Simulation summary

Calculations on the gas-phase DEA reaction GeBrI + e⁻ → GeI + Br⁻ with PBE0-D3(BJ)//ωB97X-D3(BJ) (remark: not checked against measurements) yield a reaction threshold energy from thermochemistry at 0 K of 0.13 eV.